Simulation summary

When neutral interstitial boron (Bᵢ) in hexagonal Ti₃Rh₂In₃ (#189) (24-atom cell) is calculated with WC, the density of states within about 0.4 eV of the Fermi energy is 0.689 states/eV per atom.

We ran r2SCAN meta-GGA on indium substituting for silver (InAg) (site 1 of 7) in orthorhombic NiAg₁₁Sn₄ (#25) (1 in 22) and found that its density of states within about 0.4 eV of the Fermi energy is 0.328 states/eV per atom.

We ran HSE12s on mercury substituting for aluminum (HgAl) (next to 8 Al, 3 Mo and 1 W) in monoclinic WMo₂Al₈ (#12) (1 in 24) and found that its density of states within about 0.4 eV of the Fermi energy is 0.195 states/eV per atom.

We ran GGA-PBEsol on a neutral missing magnesium atom (Va(Mg)) (site 3 of 3) in tetragonal Mg₆VZnO₈ (#123) (32-atom cell) and found that its density of states within about 0.4 eV of the Fermi energy is 0.184 states/eV per atom, its spin polarization near the Fermi level is 99.99 %, its total spin magnetic moment of the cell is 4 μ_B and its largest local magnetic moment (spin contribution) is 1.563 μ_B.